Calculated properties

formula  symmetry  method  percent change of axes for 1 percent of volume (a)  percent change of axes for 1 percent of volume (c)
AgAsF₆  R-3  DFT-r2SCAN  0.36  0.28